Simulation summary

According to ωB97M-V/SMD//B3LYP-D4, the reaction in which H3PO4 cleaves the Ge–N bond of Ge(OH)3-NH2, a model fragment of an oxidised germanium nitride surface, in an aqueous medium (3 additional explicit water molecules, 1 M etchant, associative mechanism) (remark: this method missed its lab check) has an electronic energy of the pre-reaction complex with respect to the separated reactants of -77.4 kJ mol⁻¹, a ΔE‡_el (separated reactants → TS1, Ge-O bond formation) of -74.8 kJ mol⁻¹, a ΔE_elec of the intermediate (adduct) vs. separated reactants of -115.7 kJ mol⁻¹, a TS2 electronic energy (Ge-N bond breaks, vs. free reactants) of -63.8 kJ mol⁻¹ and an electronic energy of the post-reaction complex with respect to the separated reactants of -117.0 kJ mol⁻¹.
According to B3LYP-D4/C-PCM with no outer waters, [Cr(HO2)2(H2O)4]+ in water (octahedral, quartet, ligand bound by 2 O, protonated at O ×2; ligand, in any protonation state: peroxide) has a Cr–O bond distance to the ligand of 1.906 Å, a min. Cr–water bond length of 2.043 Å and a longest Cr–O(aqua) distance of 2.079 Å.
At the transition-state theory on rev-vdW-DF2//r²SCAN+rVV10 level, the reaction O-H* + MoO2Cl2 → O-MoO2Cl* + HCl at a full inhibitor layer of butanethiol (bound by BuSH + OH* → C4H9S* + H2O; 2.7 per nm²), less one molecule per cell, on amorphous TiO2 with 4.1 OH/nm² (in-plane cell area 1.46 nm², pressure of the gas 10 Pa) (remark: not checked against measurements; one patch of a glass that a learned potential made; with estimated vibrations) shows a log10(net TOF / s⁻¹) at 250 °C, without competing reactions of 0.8, a log10(net TOF / s⁻¹) at 400 °C, without competing reactions of 0.4 and a log10(net TOF / s⁻¹) at 550 °C, without competing reactions of 0.2.
At the r²SCAN-D4//ωB97X-D3(BJ) level, the production of NH2⁻ plus TaF2 by dissociative attachment of a free electron to vapor-phase TaF2(NH2) (remark: not checked against measurements; a ground state's spin is unsure) shows a 0 K thermochemical threshold energy of 3.75 eV.